Computed values

Task: estimate the r2SCAN meta-GGA result for Cu2CdSnTeS3 [Cm] (temperature: 300).
Answer: maximum directional lattice thermal conductivity at room temperature from the Boltzmann transport equation with r2SCAN 4.74 W/(m K), κL (avg., isotopically pure, 300 K, r2SCAN-BTE) 4.52 W/(m K), 4ph share of heat-carrying phonon scattering at room temperature in r2SCAN 17.7 %, κ-weighted median phonon MFP (r2SCAN, BTE, 300 K) 116.4 nm, κL along a at room temperature (BTE, r2SCAN) 4.67 W/(m K) and b-axis κl at room temperature obtained by solving the BTE with the r²SCAN functional 4.74 W/(m K)